DFT results

According to ωB97M-V/SMD//B3LYP-D4, acid hydrolysis of the Si–N bond of Si(NH2)2-NH in the Si(NH2)2NH(SiH2NH) ring (silicon nitride cluster model) with H3O⁺ in aqueous solution (3 extra explicit H2O, [etchant] = 1 M, associative pathway) (remark: this method missed its lab check) has an electronic complexation energy (reactant complex minus separated reactants) of -78.9 kJ/mol, an electronic energy of transition state 1 (silicon–oxygen bond formation) referenced to the infinitely separated reactants of -73.6 kJ/mol, an electronic energy change from the separated reactants to the first intermediate (adduct) of -90.8 kJ/mol, a relative electronic energy of TS2 (H transfer, separated reactants as zero) of -86.4 kJ/mol, an E_el(INT2, adduct) − E_el(separated reactants) of -87.8 kJ/mol and a TS3 electronic energy relative to the sum of the isolated reactant energies (2-fold H transfer) of -83.9 kJ/mol.
According to PW6B95-D3(BJ)//ωB97X-D3(BJ), the gas-phase ligand exchange GaF3 + BH3 → GaHF2 + BH2F (remark: not checked against measurements) has a molar reaction enthalpy Δ_rH at T = 298 K of -101.7 kJ/mol.
According to r²SCAN, an In atom (bonded to 5 O at 2.02 to 2.38 Å) in underdense amorphous InGaZnO4 of density 5.24 g/cm³ (pristine, quenched model 3) (remark: such values missed their lab check, which had only other elements; a learned potential made the glass) has a nuclear quadrupole interaction constant C_Q(¹¹⁵In) of -371 MHz and a η_Q of 0.58.
At the HSE level, an O vacancy in a TiN(111)/orthorhombic Hf0.5Zr0.5O2/TiN(111) stack with 5.6 extra O atoms per nm² (site bound to 1 Hf and 2 Zr in the o-Hf0.5Zr0.5O2 layer, 3.8 Å away from the electrode's terminating plane at interface 2, defect density 6.3 × 10¹³ cm⁻²) (remark: one site in one model; includes a false magnetism of the electrode; not checked against measurements) shows an E_form (E_F = electrode Fermi level, μ referenced to molecular O2) of 5.90 eV, an O scavenging energy with the electrode interior taking up this site's O interstitially (negative = energy gain) of 6.98 eV, an energy to transfer this site's O onto an already vacant N site of the electrode (negative if energetically favourable) of 1.45 eV and a ΔE for O transfer from this site to the nearest interface (negative = exothermic) of 2.05 eV.
According to PBE0-D3(BJ)//ωB97X-D3(BJ), an intermediate of the gas-phase silylation Ir(acac)(CO)2 + SiH2Cl2 → Ir(SiHCl2)(CO)2 + Hacac (singlet, whose only reacting bonds are the old Ir-O and the new Ir-Si; Hacac: acetylacetone (enol), acac: acetylacetonate) (remark: not checked against measurements) has a relative enthalpy ΔH at 298 K (isolated reactants taken as zero) of -52.4 kJ/mol.
According to r²SCAN+rVV10, the etch step (*Si)(*SiH)SiF2 + H2O(g) → (*SiH)SiF2(OH) + *SiH (H2O breaking the Si-Si back bond; once the site has reacted with 1 HF) on Si(110) surface with each topmost Si atom bonded to one H atom (simulation cell of 1.25 nm²) (remark: so low a frequency is only rough) has a lower bound on the imaginary frequency of the transition state of 140 1/cm.
According to r²SCAN+rVV10, CH4 adsorbed on bare TiSi2(001), Strukturbericht type C54 (intact molecule, surface coverage 0.64 nm^-2) (remark: the thin slab distorts; the surface is metastable, as it has a lower form) has a deformation energy of the substrate of 0.03 eV, an adsorbate strain energy (distortion/interaction analysis) of 0.02 eV, an interaction energy (E_int) of the distorted fragments, adsorbate and surface of -0.37 eV, an adsorption energy contribution from nonlocal vdW correlation of -0.13 eV, a change in vibrational zero-point energy (ZPE) due to adsorption of 0.03 eV and a highest-frequency harmonic mode of the adsorbate of 3162 1/cm.
According to harmonic transition-state theory on optB88-vdW//rev-vdW-DF2, cyclopentadiene dehydrogenation (CpH* → (Cp)* + H*) on Mo(321) (remark: the same calculation in rev-vdW-DF2 missed its lab check on barriers) has a log₁₀ of the forward rate constant k_f (s⁻¹) at 200 °C of 9.9, a log₁₀ of the forward rate constant k_f (s⁻¹) at 300 °C of 10.5, a log₁₀ of the forward rate constant k_f (s⁻¹) at 400 °C of 10.9, a lg(k_rev/s⁻¹) at 300 °C, site-normalised, unit coverages of -0.1 and a log10 of the reaction probability per incident gas molecule at 300 °C of 0.0.